## Rb4PCl (P-6m2)
PET-MAD-S 1.6 (machine-learned potential) results
formation enthalpy: -0.87 eV per atom

## GaB3N2As2 (Pmm2)
rev-vdW-DF2 results
formation enthalpy: 0.16 eV per atom

## Sr2HfSi2O8 (P4bm)
SevenNet-l3i5 (machine-learned potential) results
formation enthalpy: -3.06 eV per atom

## BaCaZr2O6 (Pmm2)
DFT-LDA results
formation enthalpy: -3.64 eV per atom

## NaBiTe2 (I41/amd)
r2SCAN meta-GGA results
formation enthalpy: -0.60 eV per atom

## FeCo7 (P4/mmm)
MACE-MPA-0 (machine-learned potential) results
formation enthalpy: 0.03 eV per atom

## Li2ZnNbO4 (P-6m2)
r2SCAN meta-GGA results
remark: doubtful: it includes the strain energy of another functional's geometry
formation enthalpy: -2.24 eV per atom

## Ga3RuC4 (Immm)
DFT-LDA results
remark: doubtful: it includes the strain energy of another functional's geometry
formation enthalpy: 0.79 eV per atom

## Sn3GeO8 (Pmm2)
SevenNet-l3i5 (machine-learned potential) results
formation enthalpy: -1.60 eV per atom

## MgCu2ZnO4 (Pmmm)
DFT (PBE) results
formation enthalpy: -1.24 eV per atom

## Al4Se3S (P3m1)
PET-OMAD-S+D3(BJ) (machine-learned potential) results
formation enthalpy: -0.66 eV per atom

## MnNiS2 (Imma)
MACE-MPA-0 (machine-learned potential) results
formation enthalpy: -0.36 eV per atom

## FeCoPt2 (R3m)
MACE-MPA-0 (machine-learned potential) results
formation enthalpy: -0.06 eV per atom

## In2GaAl3P6 (P3m1)
DFT (PBE) results
formation enthalpy: -0.44 eV per atom

## ScGe2TaO6 (Pmm2)
SevenNet-0 (machine-learned potential) results
formation enthalpy: -2.26 eV per atom

## V2CO (P-6m2)
r2SCAN meta-GGA results
remark: doubtful: it includes the strain energy of another functional's geometry
formation enthalpy: -1.37 eV per atom

## AgO2 (Cmcm)
PBE+D3(BJ) results
formation enthalpy: 0.39 eV per atom

## AgP2 (P2_1/c)
PBE+D3(BJ) results
formation enthalpy: -0.02 eV per atom
observed: formation enthalpy -44.3 kJ/mol, or -0.153 eV/atom

## MnFeCr4S8 (F-43m)
DFT (PBEsol) results
remark: not the ground state
formation enthalpy: -0.60 eV per atom

## ZrB12 (Fm-3m)
DFT (PBE) results
remark: doubtful: it includes the strain energy of another functional's geometry
formation enthalpy: -0.22 eV per atom

## HgSSe4 (Pmn2_1)
rev-vdW-DF2 results
formation enthalpy: 0.16 eV per atom

## Ru2NiCu2 (Immm)
DFT (PBEsol) results
formation enthalpy: 0.13 eV per atom

## GeSi4C5 (I-4m2)
PET-OMat-S (machine-learned potential) results
formation enthalpy: -0.13 eV per atom

## Ca2TiMnO6 (P4/mmm)
DFT (PBEsol) results
remark: not the ground state
formation enthalpy: -2.75 eV per atom

## Ge3N2P2 (P2_1/m)
PET-OMat-S (machine-learned potential) results
formation enthalpy: 0.19 eV per atom

## MgCd2Zn3O6 (Cm)
r2SCAN meta-GGA results
formation enthalpy: -1.70 eV per atom

## TiNbMo2 (Fm-3m)
MACE-MPA-0 (machine-learned potential) results
formation enthalpy: -0.10 eV per atom

## L12 Ag3Au (Pm-3m)
WC results
formation enthalpy: -0.04 eV per atom

## Sb3AlPAs3 (Pm)
DFT (PBE) results
remark: doubtful: it includes the strain energy of another functional's geometry
formation enthalpy: 0.01 eV per atom

## MoVP2Cl2 (P-6m2)
DFT-LDA results
formation enthalpy: -0.29 eV per atom

## In3GaAs3Sb (Amm2)
DFT-LDA results
formation enthalpy: -0.15 eV per atom

## TiPt3Si3Ge (Pm)
DFT (PBEsol) results
remark: doubtful: it includes the strain energy of another functional's geometry
formation enthalpy: -0.61 eV per atom